First-principles data

Formula, Space group, Case, Method, Theoretical band gap [eV]
Sn2PtS3Se3, "P3m1, #156", uniaxially strained by -1.2% along [0001], rVV10, 0.00